At the r2SCAN meta-GGA level, SnPtSrSiGe (space group P4mm) (2 + 2 superlattice) shows a volume of 21.7 Å³ per atom.